Calculated properties

Within DD-RSH-CAM, a Ga-for-Zr substitution in HZO (HfZrO₄) (P2₁, monoclinic) (an ordered alloy) (remark: this charge state isn't settled) is found to have a distance from the Ga atom to its nearest neighbour, O (charge +1) of 1.87 Å, a displacement of the Ga atom from the lattice site (charge +1) of 0.40 Å, a distance from the Ga atom to its nearest neighbour, O (charge -1) of 1.96 Å, a displacement of the Ga atom from the lattice site (charge -1) of 0.20 Å, a distance from the Ga atom to its nearest neighbour, O (charge -3) of 2.14 Å and a displacement of the Ga atom from the lattice site (charge -3) of 0.16 Å. A Ga-for-Ti substitution in tetragonal BTO was studied in r2SCAN (remark: the perfect host is probably unstable at 0 K), where its distance from the Ga atom to its nearest neighbour, O (charge +1) equals 1.86 Å, its displacement of the Ga atom from the lattice site (charge +1) equals 0.46 Å, its distance from the Ga atom to its nearest neighbour, O (charge 0) equals 1.99 Å, its displacement of the Ga atom from the lattice site (charge 0) equals 0.18 Å, its distance from the Ga atom to its nearest neighbour, O (charge -1) equals 2.00 Å and its displacement of the Ga atom from the lattice site (charge -1) equals 0.03 Å.